Relaxed structures from a DFT study of interstitial H near the interface of HfSiO4 on Si(001)

They can include metastable forms and reference structures, such as a clean host or a free molecule. Learned potentials proposed many of the starting structures, and made any amorphous part.

A periodic cell (H5Hf19O88Si123, net moment 1 μB), relaxed in r2SCAN:
235
Lattice="10.8885 0 0 0 10.8885 0 -1.2979 0.0441 32.6726" pbc="T T T"
O 9.273 1.434 0.137
O 3.555 6.757 0.128
H 5.026 2.835 0.188
O 1.135 4.026 0.18
Si 4.869 5.786 0.355
Si 0.186 5.312 0.497
Si 5.656 10.246 0.456
Si 8.123 2.497 0.634
Si 2.158 2.828 0.614
Si 7.435 8.629 0.634
Si 10.367 0.344 0.694
Si 2.557 7.922 0.745
Si 4.261 3.651 1.201
Si 6.538 1.205 1.806
Si 9.297 4.203 1.751
Si 6.43 6.87 1.809
Si 3.853 9.537 1.849
Si 9.199 9.561 1.876
Si 1.027 1.422 2.068
Si 1.081 6.774 2.09
Si 5.204 2.663 3.129
Si 7.861 5.495 3.107
Si 2.463 10.887 3.227
Si 10.56 2.859 3.298
Si 5.121 8.161 3.288
Si 10.54 8.202 3.256
Si 7.891 10.885 3.302
Si 2.411 5.474 3.449
Si 6.528 4.095 4.495
Si 3.795 1.399 4.563
Si 9.223 1.428 4.617
Si 9.173 6.824 4.577
Si 1.076 9.544 4.585
Si 6.499 9.533 4.634
Si 1.05 4.095 4.714
Si 3.818 6.827 4.696
Si 10.612 0.048 5.939
Si 5.138 0.039 5.955
Si 2.437 2.712 5.99
Si 7.853 2.773 5.951
Si 5.202 5.433 5.954
Si 10.549 5.498 5.982
Si 2.413 8.203 5.993
Si 7.851 8.17 5.986
Si 6.505 1.398 7.308
Si 3.809 4.099 7.31
Si 9.212 4.115 7.344
Si 1.043 6.842 7.328
Si 3.784 9.571 7.344
Si 9.245 9.559 7.291
Si 1.071 1.366 7.356
Si 6.516 6.802 7.361
Si 7.874 0.023 8.647
Si 2.431 5.472 8.648
Si 2.427 0.022 8.728
Si -0.299 2.749 8.693
Si 5.162 2.753 8.678
Si 7.875 5.461 8.735
Si -0.3 8.211 8.678
Si 5.142 8.188 8.698
Si 3.818 1.405 10.044
Si 9.205 1.376 10.034
Si 1.093 4.12 10.03
Si 3.761 6.823 10.049
Si 6.534 9.555 10.041
Si 6.497 4.095 10.08
Si 9.244 6.856 10.054
Si 1.056 9.533 10.068
Si 5.179 0.042 11.394
Si 7.841 2.705 11.429
Si 2.484 2.787 11.392
Si -0.261 5.496 11.381
Si 5.13 5.479 11.416
Si 2.412 8.171 11.44
Si 7.879 8.197 11.429
Si -0.326 10.901 11.385
Si 1.096 1.386 12.638
Si 9.239 4.121 12.671
Si 3.824 9.563 12.727
Si 3.82 4.129 12.836
Si 1.061 6.811 12.835
Si 6.487 6.837 12.773
Si 9.225 9.565 12.809
Si 6.481 1.361 12.857
Si -0.235 2.764 13.937
Si 2.434 0.049 14.012
Si 7.847 5.408 14.052
Si 5.163 8.253 14.149
Si 5.147 2.754 14.249
Si 2.462 5.483 14.215
Si -0.327 8.182 14.175
Si 7.845 10.872 14.22
Si 9.313 1.458 15.304
Si 1.049 4.044 15.428
Si 9.082 6.83 15.441
Si 1.145 9.573 15.412
Si 3.662 1.387 15.513
Si 6.598 4.082 15.587
Si 3.852 6.88 15.559
Si 6.518 9.502 15.693
Si -0.134 0.204 16.618
Si -0.502 5.312 16.594
Si 5.62 5.885 16.725
Si 8.356 2.977 16.805
Si 2.734 8.537 16.831
Si 4.895 10.799 16.83
Si 2.01 2.453 16.896
Si 7.318 7.553 16.896
O 9.357 4.215 17.261
O 0.896 1.283 17.383
O 3.847 9.649 17.532
H 9.975 10.347 17.636
O 0.321 6.194 17.68
O 5.358 0.827 18.115
O 8.205 2.051 18.11
H 5.246 5.53 18.116
O 2.071 8.22 18.294
O 2.376 2.991 18.377
O 7.628 7.551 18.508
Hf 0.58 7.177 19.322
O 3.151 0.653 19.626
Si 4.784 1.009 19.611
O -0.308 0.463 19.848
O 9.913 8.578 19.779
Hf 3.194 9.426 19.9
Hf 8.841 1.734 19.965
Hf 1.516 2.106 19.989
O 9.81 5.897 20.013
O 4.154 7.743 20.094
O 5.091 2.458 20.23
O -0.114 3.274 20.153
O 7.512 0.399 20.308
O 4.332 5.057 20.252
O 1.944 6.261 20.332
Hf 8.242 7.306 20.372
O 1.271 9.225 20.355
O 8.323 3.649 20.457
Si -0.228 9.855 20.519
O 5.203 10.549 20.48
Si 9.713 4.401 20.728
Si 3.515 6.38 20.74
Si 4.243 3.629 21.009
O 2.703 3.178 21.1
O 7.601 9.002 21.282
Si 6.624 10.377 21.45
O 7.047 6.239 21.657
O 1.393 0.958 21.898
O 9.343 1.671 22.114
O 3.173 9.769 22.059
O -0.624 9.916 22.082
O 9.96 4.745 22.302
O 3.625 6.579 22.321
O 9.297 7.375 22.353
O 4.91 3.89 22.498
O 5.741 9.261 22.617
Si 2.673 0.303 22.724
O 6.922 0.585 22.66
O 3.847 1.356 22.925
Si 8.03 1.683 23.13
Si 9.664 6.049 23.228
Hf 7.352 8.02 23.207
Hf -0.174 0.406 23.326
Hf 6.56 5.053 23.322
Hf 4.135 8.202 23.329
O 7.353 3.13 23.365
O 5.742 6.979 23.905
O 2.084 8.006 24.023
O 8.251 5.917 24.06
O 1.861 10.911 24.114
Hf 4.587 2.692 24.194
O 0.044 6.199 24.192
O 8.914 1.011 24.363
O 7.853 9.155 24.672
Si 1.351 6.828 24.882
O 5.723 1.343 25.009
O -0.223 10.033 24.967
O 5.635 4.401 25.158
O 2.447 5.667 25.199
O 3.979 9.217 25.167
O 3.023 3.117 25.326
Hf 1.758 9.439 25.737
Hf 8.876 10.335 25.809
Si 2.542 4.397 26.199
O 0.984 7.681 26.21
Si 5.934 1.126 26.575
Si 4.547 9.295 26.688
O 7.461 0.691 26.932
O 1.09 4.284 26.939
O -1.034 1.183 26.967
O 5.693 8.213 27.061
O 5.062 10.767 27.05
Hf 5.745 4.447 27.194
O 1.208 10.613 27.246
O 5.647 2.521 27.301
O 3.612 4.629 27.426
O 9.004 9.189 27.419
O 3.183 9.118 27.528
O 7.661 4.724 27.73
Si 0.227 0.78 27.84
O 1.17 2.017 28.394
O 5.219 6.167 28.592
Si 5.825 7.678 28.613
Hf 8.425 1.109 28.691
Hf 0.625 4.093 28.787
O 9.592 3.211 28.896
Si 8.496 8.904 28.917
O 3.611 0.863 29.045
Si 8.671 4.606 28.989
O 7.407 7.692 29.003
O -0.899 5.614 29.072
O -0.569 0.327 29.213
O 7.864 10.278 29.484
Si 2.372 1.701 29.555
O 5.271 3.836 29.55
Hf 3.709 5.085 29.647
O 4.923 8.582 29.58
O 1.631 5.712 29.651
Hf 3.363 9.799 29.677
O 7.184 2.091 29.781
O -1.06 8.518 29.83
O 2.449 3.314 29.887
O 1.64 8.756 29.939
O 7.744 4.566 30.328
Si 6.566 3.418 30.431
Hf 0.19 7.014 30.416
O 1.663 0.607 30.546
Hf 0.225 10.092 30.743
O 4.06 5.605 31.478
O 3.891 10.269 31.573
O -0.979 6.145 31.743
H 6.562 8.261 31.941
H 1.098 2.141 32.03
O 6.147 3.203 31.968
O 0.43 8.424 32.072
O -0.992 10.795 32.068

A periodic cell (H5Hf19O88Si123, charge +1), relaxed in r2SCAN:
235
Lattice="10.8885 0 0 0 10.8885 0 -1.2979 0.0441 32.6726" pbc="T T T"
O 9.231 1.414 0.131
O 1.232 3.93 0.066
O 3.618 6.815 0.118
Si 5.041 6.061 0.242
Si 0.265 5.217 0.433
Si 5.617 10.246 0.423
Si 8.104 2.504 0.616
Si 7.455 8.687 0.606
Si 10.331 0.328 0.675
Si 2.547 7.941 0.725
Si 2.233 2.82 0.75
H 4.591 4.654 1.004
Si 9.343 4.17 1.715
Si 6.483 1.231 1.751
Si 6.523 6.934 1.842
Si 3.843 9.538 1.851
Si 9.195 9.57 1.897
Si 1.098 6.726 2.041
Si 1.006 1.373 2.061
Si 3.685 3.942 2.15
Si 7.911 5.462 3.092
Si 5.229 2.604 3.237
Si 10.56 8.163 3.227
Si 2.464 10.872 3.24
Si 7.854 0.028 3.281
Si 10.575 2.842 3.292
Si 5.116 8.168 3.291
Si 2.472 5.476 3.436
Si 6.572 4.085 4.522
Si 3.792 1.339 4.63
Si 9.224 1.422 4.61
Si 9.194 6.81 4.574
Si 1.079 9.513 4.581
Si 6.506 9.535 4.632
Si 1.067 4.085 4.707
Si 3.841 6.837 4.724
Si 10.613 0.027 5.925
Si 2.441 2.703 6.005
Si 7.885 2.762 5.973
Si 5.222 5.422 5.963
Si 10.57 5.482 5.979
Si 2.424 8.196 6.005
Si 7.865 8.162 5.972
Si 5.148 10.885 5.998
Si 6.518 1.388 7.317
Si 3.822 4.088 7.316
Si 1.053 6.83 7.334
Si 9.251 9.547 7.289
Si 1.069 1.347 7.353
Si 9.239 4.107 7.355
Si 6.534 6.796 7.362
Si 3.786 9.545 7.374
Si 2.429 0.012 8.734
Si -0.286 2.732 8.701
Si 5.172 2.742 8.683
Si 2.441 5.46 8.652
Si 7.892 5.453 8.736
Si -0.293 8.199 8.677
Si 5.153 8.165 8.711
Si 7.884 10.898 8.651
Si 3.823 1.395 10.046
Si 9.212 1.363 10.038
Si 1.105 4.106 10.033
Si 6.542 9.543 10.044
Si 6.508 4.087 10.078
Si 3.769 6.806 10.057
Si 9.254 6.848 10.058
Si 1.06 9.521 10.071
Si 5.184 0.031 11.393
Si 7.847 2.695 11.428
Si 2.493 2.776 11.396
Si -0.253 5.484 11.38
Si 5.138 5.463 11.419
Si 2.418 8.16 11.44
Si 7.887 8.186 11.431
Si -0.321 10.888 11.387
Si 1.101 1.375 12.636
Si 9.244 4.111 12.668
Si 3.828 9.552 12.725
Si 3.827 4.117 12.838
Si 1.067 6.801 12.834
Si 6.492 6.827 12.771
Si 9.23 9.554 12.81
Si 6.486 1.351 12.855
Si -0.232 2.753 13.933
Si 2.438 0.038 14.008
Si 7.852 5.398 14.047
Si 5.165 8.242 14.145
Si 5.151 2.742 14.248
Si 2.467 5.472 14.212
Si -0.323 8.171 14.173
Si 7.848 10.862 14.217
Si 9.316 1.448 15.301
Si 1.05 4.035 15.421
Si 9.085 6.821 15.435
Si 1.148 9.565 15.407
Si 3.663 1.378 15.508
Si 6.6 4.074 15.58
Si 3.854 6.869 15.555
Si 6.518 9.494 15.685
Si -0.131 0.196 16.615
Si -0.501 5.303 16.589
Si 5.622 5.874 16.719
Si 8.354 2.97 16.797
Si 2.734 8.526 16.824
Si 4.894 10.788 16.824
Si 2.01 2.446 16.887
Si 7.317 7.546 16.884
O 9.358 4.204 17.254
O 0.898 1.276 17.381
O 3.847 9.638 17.523
H 9.979 10.333 17.628
O 0.323 6.185 17.672
O 5.354 0.819 18.106
O 8.192 2.044 18.098
H 5.252 5.52 18.111
O 2.067 8.212 18.285
O 2.374 2.993 18.365
O 7.622 7.55 18.495
Hf 0.57 7.175 19.312
O 3.139 0.648 19.61
Si 4.772 1.004 19.599
O -0.328 0.464 19.835
O 9.899 8.576 19.768
Hf 3.182 9.422 19.885
Hf 8.823 1.735 19.955
Hf 1.501 2.102 19.967
O 9.798 5.896 20.001
O -0.131 3.269 20.138
O 4.144 7.74 20.088
O 5.077 2.455 20.214
O 4.313 5.055 20.234
O 7.495 0.4 20.302
O 1.928 6.263 20.33
O 1.256 9.227 20.337
O 8.308 3.65 20.449
Hf 8.234 7.307 20.356
Si -0.243 9.855 20.504
O 5.187 10.544 20.47
Si 9.701 4.399 20.714
Si 3.502 6.378 20.73
Si 4.224 3.626 20.985
O 2.686 3.171 21.083
O 7.587 8.999 21.271
Si 6.607 10.372 21.437
O 7.031 6.239 21.641
O 1.374 0.956 21.879
O 3.155 9.76 22.047
O 9.322 1.672 22.108
O -0.639 9.915 22.068
O 9.95 4.741 22.289
O 3.615 6.573 22.312
O 9.283 7.371 22.345
O 4.891 3.888 22.475
O 5.724 9.252 22.606
Si 2.653 0.297 22.702
O 6.901 0.574 22.654
O 3.832 1.345 22.907
Si 8.004 1.677 23.119
Si 9.649 6.043 23.216
Hf 7.336 8.014 23.192
Hf -0.195 0.412 23.303
Hf 6.542 5.055 23.286
Hf 4.12 8.197 23.315
O 7.311 3.116 23.358
O 5.728 6.972 23.893
O 8.233 5.904 24.043
O 2.065 8.003 24.013
O 1.839 10.91 24.093
Hf 4.584 2.678 24.16
O 0.027 6.192 24.187
O 8.89 1.008 24.354
O 7.831 9.143 24.666
Si 1.332 6.826 24.873
O 5.697 1.326 25.009
O -0.242 10.034 24.954
O 5.621 4.398 25.138
O 2.434 5.67 25.197
O 3.956 9.228 25.158
O 3.025 3.116 25.302
Hf 1.724 9.444 25.703
Hf 8.851 10.332 25.786
Si 2.528 4.385 26.173
O 0.964 7.685 26.199
Si 5.908 1.121 26.574
Si 4.527 9.301 26.674
O 7.433 0.674 26.929
O 1.078 4.264 26.918
O -1.058 1.188 26.957
O 5.686 8.232 27.049
Hf 5.743 4.443 27.144
O 5.016 10.779 27.07
O 1.214 10.636 27.219
O 5.643 2.521 27.303
O 3.595 4.614 27.416
O 8.992 9.195 27.407
O 3.177 9.094 27.532
O 7.649 4.724 27.703
Si 0.21 0.78 27.816
O 1.131 2.019 28.405
O 5.215 6.153 28.546
Si 5.82 7.666 28.585
Hf 8.405 1.102 28.674
Hf 0.601 4.097 28.761
O 9.573 3.22 28.886
Si 8.478 8.906 28.899
Si 8.65 4.612 28.967
O -0.919 5.626 29.041
O 7.397 7.684 28.985
O 3.526 0.842 29.088
O -0.586 0.303 29.185
O 7.839 10.275 29.475
Si 2.305 1.71 29.593
O 5.238 3.824 29.557
Hf 3.693 5.07 29.572
O 1.628 5.732 29.61
O 4.913 8.538 29.585
Hf 3.359 9.758 29.623
O 7.176 2.089 29.787
O -1.086 8.519 29.823
O 2.419 3.332 29.884
O 1.613 8.788 29.907
O 7.719 4.575 30.307
Si 6.549 3.419 30.418
Hf 0.173 7.021 30.356
O 1.552 0.719 30.646
Hf 0.207 10.115 30.733
O 4.11 5.636 31.433
O 3.834 10.235 31.553
O -0.923 6.087 31.706
H 6.577 8.273 31.926
O 6.118 3.218 31.962
O 0.43 8.414 32.045
O -1.044 10.766 32.054
H 1.752 2.232 32.371

A periodic cell (H5Hf19O88Si123, net moment 1 μB), relaxed in r2SCAN:
235
Lattice="10.8885 0 0 0 10.8885 0 -1.2979 0.0441 32.6726" pbc="T T T"
O 1.218 3.946 0.043
O 3.589 6.821 0.068
O 9.208 1.487 0.172
Si 0.282 5.241 0.431
Si 4.825 5.774 0.433
Si 5.608 10.214 0.438
Si 7.428 8.642 0.613
Si 10.311 0.385 0.675
Si 8.013 2.533 0.652
Si 2.285 2.891 0.743
Si 2.547 7.929 0.721
H 7.313 3.792 1.56
Si 9.358 4.229 1.738
Si 6.449 1.195 1.76
Si 6.451 6.873 1.793
Si 3.847 4.154 1.901
Si 3.834 9.524 1.865
Si 9.18 9.581 1.867
Si 1.032 1.419 2.026
Si 1.101 6.734 2.068
Si 5.191 2.681 3.141
Si 7.898 5.515 3.1
Si 2.459 0.009 3.226
Si 10.549 8.188 3.217
Si 7.843 0.017 3.277
Si 10.579 2.846 3.287
Si 5.126 8.15 3.284
Si 2.502 5.426 3.384
Si 6.565 4.089 4.489
Si 3.799 1.397 4.576
Si 9.212 1.427 4.594
Si 9.19 6.843 4.582
Si 1.076 9.533 4.564
Si 6.493 9.534 4.63
Si 1.072 4.109 4.689
Si 3.818 6.829 4.696
Si 10.606 0.039 5.913
Si 5.217 5.428 5.938
Si 5.136 0.032 5.96
Si 2.436 2.715 5.986
Si 7.873 2.775 5.952
Si 10.572 5.501 5.964
Si 2.419 8.202 5.983
Si 7.858 8.181 5.981
Si 1.066 1.361 7.337
Si 6.512 1.399 7.3
Si 3.819 4.099 7.3
Si 9.234 4.121 7.333
Si 1.052 6.843 7.323
Si 6.524 6.801 7.349
Si 3.783 9.565 7.342
Si 9.247 9.565 7.287
Si 7.877 0.026 8.643
Si 2.441 5.472 8.64
Si 2.425 0.021 8.717
Si -0.292 2.745 8.685
Si 5.167 2.752 8.669
Si 7.886 5.461 8.722
Si -0.297 8.21 8.669
Si 5.146 8.181 8.69
Si 3.819 1.403 10.032
Si 9.209 1.378 10.029
Si 1.101 4.117 10.02
Si 3.766 6.821 10.044
Si 9.248 6.856 10.046
Si 6.537 9.553 10.032
Si 6.504 4.096 10.068
Si 1.058 9.531 10.061
Si 5.179 0.039 11.383
Si 7.843 2.705 11.422
Si 2.489 2.784 11.384
Si -0.257 5.492 11.37
Si 5.135 5.475 11.408
Si 2.415 8.17 11.432
Si 7.881 8.194 11.421
Si -0.325 10.899 11.378
Si 1.098 1.383 12.63
Si 9.242 4.121 12.662
Si 3.825 9.561 12.719
Si 6.482 1.358 12.847
Si 3.824 4.125 12.828
Si 1.063 6.808 12.826
Si 6.489 6.835 12.766
Si 9.225 9.562 12.802
Si -0.235 2.761 13.928
Si 2.435 0.045 14.004
Si 7.849 5.405 14.044
Si 5.163 8.25 14.142
Si 5.147 2.749 14.241
Si 2.463 5.479 14.205
Si -0.327 8.178 14.167
Si 7.843 10.868 14.212
Si 9.313 1.454 15.294
Si 1.049 4.04 15.419
Si 9.082 6.827 15.435
Si 1.146 9.57 15.403
Si 3.661 1.383 15.506
Si 6.598 4.078 15.577
Si 3.851 6.876 15.551
Si 6.516 9.499 15.688
Si -0.135 0.2 16.609
Si -0.504 5.306 16.585
Si 5.618 5.879 16.716
Si 8.353 2.971 16.795
Si 2.73 8.531 16.824
Si 4.891 10.794 16.825
Si 2.008 2.449 16.888
Si 7.315 7.548 16.89
O 9.356 4.207 17.252
O 0.894 1.279 17.377
O 3.843 9.643 17.527
H 9.973 10.341 17.624
O 0.318 6.184 17.674
O 5.349 0.823 18.111
O 8.197 2.044 18.099
H 5.244 5.523 18.107
O 2.063 8.213 18.286
O 2.372 2.988 18.37
O 7.62 7.54 18.503
Hf 0.571 7.17 19.314
O 3.14 0.646 19.619
Si 4.772 1.002 19.607
O -0.325 0.454 19.837
O 9.9 8.566 19.772
Hf 3.183 9.418 19.891
Hf 8.827 1.725 19.956
Hf 1.505 2.1 19.977
O 9.8 5.888 20.007
O -0.128 3.264 20.145
O 4.144 7.735 20.086
O 5.079 2.449 20.231
O 4.323 5.048 20.25
O 7.499 0.388 20.3
O 1.934 6.254 20.325
O 1.258 9.218 20.344
O 8.309 3.64 20.448
Hf 8.23 7.292 20.367
Si -0.242 9.846 20.508
O 5.19 10.539 20.472
Si 9.7 4.39 20.721
Si 3.506 6.373 20.733
Si 4.23 3.621 21.007
O 2.689 3.172 21.091
O 7.587 8.99 21.274
Si 6.61 10.365 21.441
O 7.033 6.228 21.658
O 1.376 0.95 21.884
O 9.324 1.664 22.105
O 3.159 9.762 22.052
O -0.639 9.907 22.07
O 9.945 4.732 22.296
O 3.613 6.575 22.314
O 9.284 7.362 22.35
O 4.892 3.883 22.499
O 5.725 9.247 22.608
Si 2.657 0.298 22.711
O 6.903 0.573 22.652
O 3.826 1.355 22.913
Si 8.011 1.671 23.121
Si 9.65 6.036 23.224
Hf 7.334 8.004 23.197
Hf -0.192 0.398 23.313
Hf 6.54 5.041 23.329
Hf 4.12 8.195 23.326
O 7.328 3.112 23.369
O 5.725 6.968 23.904
O 2.07 7.995 24.018
O 8.238 5.901 24.057
O 1.843 10.904 24.099
Hf 4.566 2.681 24.196
O 0.034 6.183 24.184
O 8.896 0.995 24.35
O 7.832 9.139 24.663
Si 1.335 6.818 24.881
O 5.668 1.301 25.011
O -0.241 10.02 24.951
O 5.612 4.384 25.165
O 2.438 5.666 25.208
O 3.963 9.215 25.166
O 3.002 3.112 25.323
Hf 1.736 9.434 25.719
Hf 8.857 10.319 25.794
Si 2.523 4.389 26.202
O 0.958 7.679 26.201
Si 5.904 1.097 26.574
Si 4.521 9.273 26.692
O 7.441 0.675 26.909
O -1.055 1.18 26.941
O 1.063 4.278 26.925
O 5.653 8.174 27.063
O 5.047 10.738 27.084
Hf 5.708 4.425 27.21
O 1.212 10.642 27.207
O 5.625 2.496 27.296
O 3.583 4.608 27.441
O 8.98 9.172 27.404
O 3.155 9.095 27.526
O 7.627 4.728 27.726
Si 0.21 0.782 27.811
O 1.13 2.021 28.398
O 5.181 6.151 28.637
Si 5.796 7.656 28.619
Hf 8.409 1.098 28.664
Hf 0.602 4.104 28.774
O 9.574 3.22 28.873
Si 8.467 8.895 28.903
Si 8.652 4.613 28.974
O -0.917 5.625 29.049
O 7.379 7.682 28.997
O 3.524 0.84 29.075
O -0.589 0.3 29.172
O 5.26 3.816 29.525
O 7.832 10.273 29.457
Si 2.3 1.7 29.587
O 1.628 5.729 29.625
O 4.901 8.571 29.587
Hf 3.683 5.046 29.696
Hf 3.334 9.77 29.657
O 7.181 2.083 29.763
O -1.097 8.519 29.827
O 2.407 3.314 29.896
O 1.591 8.778 29.916
O 7.731 4.56 30.319
Si 6.558 3.406 30.413
Hf 0.193 7.04 30.375
O 1.554 0.685 30.621
Hf 0.172 10.12 30.753
O 3.975 5.391 31.586
O 3.816 10.239 31.564
O -0.926 6.121 31.711
O 6.108 3.193 31.934
H 6.559 8.272 31.92
O -1.099 10.829 32.019
O 0.403 8.451 32.066
H 1.702 2.228 32.335

A periodic cell (H5Hf19O88Si123, charge -1), relaxed in r2SCAN:
235
Lattice="10.8885 0 0 0 10.8885 0 -1.2979 0.0441 32.6726" pbc="T T T"
O 1.271 4.021 0.104
O 3.61 6.826 0.132
Si 5.492 10.305 0.102
O 9.24 1.492 0.197
Si 0.266 5.276 0.485
Si 4.868 5.818 0.462
Si 7.407 8.846 0.549
Si 10.333 0.395 0.724
Si 8.061 2.518 0.73
Si 2.594 7.98 0.732
Si 2.341 2.962 0.785
Si 9.334 4.238 1.737
Si 6.498 7.011 1.741
Si 3.885 9.675 1.773
Si 6.478 1.25 1.908
Si 9.153 9.663 1.931
Si 1.068 1.478 2.033
Si 3.912 4.209 1.959
Si 1.121 6.803 2.064
Si 7.921 5.605 3.073
Si 2.515 0.085 3.217
Si 5.278 2.777 3.228
Si 5.162 8.289 3.225
Si 10.574 8.259 3.224
Si 10.612 2.918 3.29
Si 7.909 0.144 3.377
Si 2.543 5.517 3.392
Si 6.605 4.218 4.529
Si 3.843 1.472 4.593
Si 9.223 6.899 4.576
Si 1.119 9.615 4.561
Si 6.534 9.614 4.64
Si 9.3 1.51 4.658
Si 1.117 4.176 4.685
Si 3.873 6.946 4.667
Si -0.209 0.114 5.95
Si 5.17 0.097 5.975
Si 2.474 2.785 5.997
Si 7.92 2.868 5.966
Si 5.252 5.551 5.952
Si 10.607 5.559 5.964
Si 7.89 8.242 5.982
Si 2.458 8.282 5.978
Si 6.553 1.474 7.301
Si 3.858 4.184 7.295
Si 1.09 6.911 7.315
Si 9.289 9.628 7.286
Si 1.124 1.431 7.373
Si 9.277 4.192 7.356
Si 6.562 6.885 7.378
Si 3.817 9.633 7.358
Si 7.913 0.089 8.643
Si 2.471 5.536 8.643
Si 2.471 0.083 8.746
Si -0.256 2.807 8.705
Si 5.202 2.824 8.668
Si 7.92 5.527 8.74
Si -0.261 8.269 8.67
Si 5.177 8.254 8.713
Si 9.242 1.432 10.04
Si 3.866 1.469 10.044
Si 1.137 4.179 10.033
Si 6.573 9.621 10.044
Si 6.538 4.153 10.079
Si 3.797 6.878 10.055
Si 9.287 6.917 10.058
Si 1.092 9.586 10.072
Si -0.297 0.057 11.389
Si 5.216 0.1 11.399
Si 2.521 2.836 11.393
Si 7.871 2.754 11.434
Si -0.227 5.546 11.382
Si 5.161 5.524 11.418
Si 2.443 8.22 11.446
Si 7.912 8.249 11.43
Si 1.13 1.427 12.636
Si 9.273 4.168 12.672
Si 3.858 9.611 12.727
Si 3.853 4.169 12.841
Si 1.091 6.855 12.841
Si 6.519 6.882 12.771
Si 9.254 9.607 12.817
Si 6.514 1.406 12.868
Si -0.206 2.799 13.934
Si 2.46 0.084 14.015
Si 7.87 5.444 14.051
Si 5.191 8.291 14.15
Si 7.87 0.018 14.229
Si 2.484 5.513 14.217
Si -0.305 8.217 14.184
Si 5.168 2.787 14.259
Si 9.347 1.49 15.301
Si 1.075 4.067 15.435
Si 9.103 6.858 15.447
Si 1.173 9.605 15.418
Si 3.683 1.412 15.525
Si 6.622 4.11 15.588
Si 3.877 6.907 15.551
Si 6.543 9.531 15.704
Si -0.11 0.232 16.622
Si -0.492 5.323 16.588
Si 5.637 5.909 16.723
Si 8.373 2.991 16.804
Si 2.751 8.546 16.831
Si 4.908 10.811 16.839
Si 2.031 2.475 16.912
Si 7.335 7.572 16.903
O 9.373 4.227 17.269
O 0.911 1.308 17.414
O 3.864 9.653 17.543
H 9.987 10.366 17.624
O 0.331 6.205 17.674
O 5.357 0.836 18.131
O 8.212 2.046 18.097
H 5.257 5.559 18.115
O 2.09 8.208 18.295
O 2.398 3.002 18.398
O 7.625 7.544 18.52
Hf 0.578 7.169 19.322
O 3.139 0.631 19.629
Si 4.771 0.988 19.625
O -0.332 0.435 19.842
O 9.902 8.549 19.782
Hf 3.192 9.4 19.895
Hf 8.82 1.704 19.959
Hf 1.504 2.082 19.978
O 9.807 5.871 20.007
O -0.133 3.241 20.142
O 4.141 7.712 20.129
O 7.491 0.365 20.3
O 5.078 2.426 20.267
O 4.321 5.018 20.265
O 1.932 6.23 20.322
O 1.259 9.205 20.341
O 8.303 3.622 20.434
Hf 8.231 7.267 20.382
Si -0.243 9.83 20.516
O 5.186 10.512 20.472
Si 9.695 4.37 20.711
Si 3.498 6.338 20.75
Si 4.22 3.597 21.035
O 2.678 3.15 21.108
O 7.602 8.97 21.284
Si 6.609 10.334 21.444
O 7.032 6.198 21.665
O 1.367 0.929 21.887
O 9.307 1.641 22.107
O 3.148 9.737 22.053
O -0.64 9.884 22.077
O 9.923 4.697 22.289
O 3.587 6.515 22.333
O 9.282 7.332 22.362
O 4.875 3.856 22.528
O 5.726 9.211 22.59
Si 2.644 0.273 22.718
O 6.893 0.544 22.655
O 3.816 1.325 22.922
Si 7.998 1.644 23.128
Si 9.638 5.995 23.226
Hf 7.331 7.978 23.208
Hf -0.206 0.376 23.327
Hf 4.112 8.163 23.303
O 7.31 3.081 23.377
Hf 6.521 5.013 23.354
O 5.715 6.937 23.899
O 2.08 7.926 24.046
O 8.229 5.868 24.065
O 1.821 10.867 24.097
Hf 4.556 2.636 24.227
O 0.035 6.115 24.169
O 8.883 0.976 24.358
O 7.815 9.124 24.667
Si 1.312 6.761 24.9
O 5.631 1.234 25.042
O -0.267 10 24.954
O 3.989 9.225 25.085
O 5.604 4.326 25.192
O 2.976 3.06 25.327
O 2.395 5.609 25.276
Hf 1.71 9.38 25.711
Hf 8.839 10.299 25.82
Si 2.486 4.311 26.243
O 0.869 7.647 26.177
Si 5.858 1.012 26.608
Si 4.514 9.174 26.62
O 7.412 0.649 26.934
O -1.068 1.119 26.972
O 1.028 4.166 26.963
O 5.622 8.038 26.951
O 5.035 10.618 27.102
O 1.201 10.582 27.216
O 5.526 2.393 27.34
Hf 5.679 4.325 27.254
O 3.11 8.941 27.383
O 8.96 9.139 27.414
O 3.547 4.506 27.478
O 7.607 4.582 27.754
Si 0.19 0.701 27.85
O 1.116 1.919 28.468
Si 5.775 7.545 28.52
O 5.177 6.034 28.593
Hf 8.374 1.038 28.711
Hf 0.588 4.003 28.824
O 9.556 3.118 28.936
O 7.348 7.601 28.912
Si 8.417 8.835 28.904
Si 8.629 4.509 29.012
O -0.945 5.525 29.056
O -0.63 0.208 29.192
O 3.451 0.656 29.187
O 4.863 8.47 29.44
O 7.759 10.207 29.448
O 5.243 3.74 29.586
Hf 3.21 9.542 29.566
Si 2.268 1.587 29.687
Hf 3.657 4.957 29.741
O 1.598 5.63 29.654
O 1.399 8.668 29.724
O 7.157 2.015 29.837
O 2.415 3.213 29.939
O 9.68 8.444 29.881
O 7.709 4.493 30.355
Hf 0.131 6.981 30.359
Si 6.535 3.341 30.494
O 1.465 0.651 30.741
Hf 0.129 10.049 30.8
O 3.459 9.526 31.502
O 3.964 5.389 31.601
O -0.984 6.112 31.729
H 6.685 8.4 31.934
H 4.359 0.752 32.037
O 6.087 3.178 32.025
O 0.451 8.397 32.028
O -1.138 10.759 32.061
H 1.763 2.321 32.366
